Simulation summary

Within DFT (PBEsol), Ga2AlBi3 (space group Pmm2) (remark: without LO-TO splitting) is found to have a highest Γ-point phonon frequency of 284 cm-1. TiGe2 (space group I4/mmm) was studied in hybrid DFT (HSE06), where its density of states N(E) averaged over approximately EF ± 0.2 eV equals 0.701 states/eV per atom and its Fermi-surface average of vF equals 5.470 10⁵ m/s. Hf3Zr (space group Cmmm) was studied in DFT (PBEsol), where its ν_VRH equals 0.323, its polycrystalline longitudinal sound velocity equals 3.670 km/s, its transverse sound velocity vt of the polycrystalline aggregate equals 1.876 km/s and its Debye temperature derived from elastic moduli equals 224.3 K. Within DFT (r2SCAN), Sn3Ge2Pb7 (space group Cm) is found to have a ⟨dNN⟩ (Pb site, 4-fold coordination) of 2.922 Å. Within vdW-DF-cx, RbPN2 (space group Fd-3m) is found to have an atomic volume of 13.5 Å³ per atom. Hf2SSe2Te (space group P3m1) was studied in DFT (r2SCAN) (remark: doubtful: it includes the strain energy of another functional's geometry), where its E_form equals -1.47 eV/atom. Cu3Sn4 (space group C2/m) was studied in DFT (r2SCAN), where its E_form equals 0.08 eV/atom. Within DFT (LDA), MgRuAs (space group P-62m) is found to have an E_form of -0.36 eV/atom. Within DFT (r2SCAN), Ba3HfZr2O9 (space group P-3m1) (+3.38% shear strain between [0001] and [11-20]) is found to have a strain energy Es of 5.854 meV/atom and a σ_shear of 3.759 GPa. Cd2SnO4 (cadmium orthostannate) (space group Pbam) was studied in MACE-MPA-0 (machine-learned potential) (remark: without LO-TO splitting), where its highest Γ-point phonon frequency equals 573 cm-1. cubic Laves phase ZrCr2 was studied in WC, where its density of states N(E) averaged over approximately EF ± 0.4 eV equals 0.855 states/eV per atom. Na2CdSiSe2Te2 (space group C2) was studied in DFT (PBEsol), where its hole effective mass mh* harmonically averaged over directions equals 0.977 m0, its Voigt–Reuss–Hill shear modulus equals 9.63 GPa, its E_VRH equals 25.80 GPa, its ν_VRH equals 0.340 and its polycrystalline longitudinal sound velocity equals 2.954 km/s.